DFT results

- niobium iron antimonide half-Heusler: PBEsol mean atomic volume 17.0 Å³/atom
- AlBN$_{2}$ (space group P3m1): WC mean atomic volume 8.2 Å³/atom
- Ag$_{6}$InSn (space group P4/mmm), +2% (001) biaxial strain: PET-OMat-S (machine-learned potential) mean atomic volume 19.3 Å³/atom
- MgZn5O6 (space group C222), -1.5% uniaxial strain along [001]: rigid-ion Morse (force field) mean atomic volume 11.7 Å³/atom